Calculated properties

PtRhW (space group Imm2) | r²SCAN | E<sub>f</sub>: -0.31 eV/atom
PtCuF<sub>6</sub> (space group P-1) | r2SCAN+U | calculated band gap E<sub>g</sub>: 1.58 eV
MnCd<sub>2</sub>RbCsTe<sub>4</sub> (space group Ima2) | r2SCAN+rVV10 | bulk modulus B: 20 GPa
Co<sub>3</sub>Ca<sub>2</sub>SrN<sub>3</sub> (space group Pmmm) | HSE06 | calculated direct band gap: 0.70 eV
zinc silicon arsenide (space group Pmc2<sub>1</sub>) | r2SCAN+rVV10 | E<sub>f</sub>: -0.23 eV/atom; vs experiment: ZnSiAs2 (I-42d): formation enthalpy -92.9 kJ/mol
ReTeSe (space group F-43m) | r2SCAN+rVV10 | E<sub>f</sub>: -0.30 eV/atom
manganese selenide (space group P6<sub>3</sub>/mmc), (10-11) surface | r²SCAN | surface formation energy: 0.55 J/m^2
Th<sub>3</sub>YC<sub>2</sub>As<sub>2</sub> (space group R-3m) | r²SCAN | volume per atom: 22.5 Å^3/atom